At the r²SCAN level, Hf4Fe2Al5 in P2/m, #10 shows a local magnetic moment on Fe of 1.38 Bohr magnetons.
At the r²SCAN+rVV10 level, C12H8BrCuN2 in P-1, #2 shows a computed min. direct gap of 1.15 eV.
According to r²SCAN, Fe2MnSi in P4/mmm, #123 has a shear modulus G of 91.3 GPa, a Young's modulus (Y) of 236 GPa, a Poisson's ratio σ of 0.29, a D_calc of 6.94 g/cc, a K of 191 GPa and a universal anisotropy index (5G_V/G_R + K_V/K_R − 6) of 1.7.
At the r²SCAN level, Sr2Ni4InSn3 in P-4m2 shows a R at λ = 450 nm of 43 %, a R at λ = 550 nm of 51 %, a R at λ = 633 nm of 61 % and a R at λ = 650 nm of 63 %.